Calculated properties

- IrO<sub>2</sub> (iridium dioxide) in No. 136, neutral O<sub>i</sub> defect, 24-atom simulation cell: r2SCAN density of states within about 0.4 eV of the Fermi level 0.454 states/eV per atom
- delta-WN in P-6m2, (11-20) surface, 10.0 Å film: PBEsol surface energy 2.1 J/m2
- CoNiSi<sub>2</sub>(1 1 0) in No. 123, 11.8 Å thick layer: PBE (remark: doubtful: it includes the strain energy of another functional's geometry) surface energy 0.7 J/m2
- TaNbN<sub>2</sub> in No. 25: PET-MAD-S 1.6 (machine-learned potential) bulk modulus 277 GPa